Simulation summary

DFT-PBEsol gives Na₂CdSnCl₆ (#146) a lowest optical-branch frequency at the BZ center (negative for an imaginary mode) of 65.60 cm-1.
DFT-r2SCAN predicts that BaScLiSSe₂ (#63) (under biaxial strain of +2% in the (100) plane, other dimensions fixed) has a lowest optical-branch frequency at the BZ center (negative for an imaginary mode) of 59.53 cm-1, a relative permittivity εr (electronic contribution, averaged over directions) of 6.103 and a direction-averaged n(0) of 2.470.
DFT-r2SCAN gives L12 TiPt₃ (#221) (at 8 GPa) a lowest optical-branch frequency at the BZ center (negative for an imaginary mode) of 109.7 cm-1.
DFT-PBEsol predicts that AgCuAl (#9) has a lowest optical-branch frequency at the BZ center (negative for an imaginary mode) of 71.66 cm-1, an EPC constant λ of 0.327 and an electron mean free path λ (300 K) of 14.70 nm.
rVV10 gives W3MoS3Se5 (P3m1) (+1% biaxial strain in the (0001) plane) a lowest optical-branch frequency at the BZ center (negative for an imaginary mode) of 15.25 cm-1.
vdW-DF-cx gives CaAgBi (F-43m) a lowest optical-branch frequency at the BZ center (negative for an imaginary mode) of 116.8 cm-1.
DFT-r2SCAN predicts that InBiO₄ (#65) (remark: doubtful: two programs disagree under PBEsol) has a lowest optical-branch frequency at the BZ center (negative for an imaginary mode) of 72.28 cm-1.
DFT-r2SCAN gives Ni₂CuAl₃ (#65) a lowest optical-branch frequency at the BZ center (negative for an imaginary mode) of 86.78 cm-1.
DFT-r2SCAN gives BAl₂N₃ (#9) (biaxially strained by -2% in the (100) plane) a lowest optical-branch frequency at the BZ center (negative for an imaginary mode) of 256.1 cm-1, a relative permittivity εr (electronic contribution, averaged over directions) of 4.452 and a direction-averaged n(0) of 2.110.
DFT-PBEsol predicts that ZnCrF6 (R-3) (+2.4% uniaxial strain along [0001]) has a lowest optical-branch frequency at the BZ center (negative for an imaginary mode) of 111.5 cm-1.
DFT-PBEsol gives molybdenum monophosphide (#187) (sheared by +2.25% between the [11-20] and [1-100] axes) a lowest optical-branch frequency at the BZ center (negative for an imaginary mode) of 409.8 cm-1, an EPC constant λ of 0.270 and an electron mean free path λ (300 K) of 11.11 nm.
DFT-PBEsol gives Ir₂CuZn (#99) a lowest optical-branch frequency at the BZ center (negative for an imaginary mode) of 110.5 cm-1.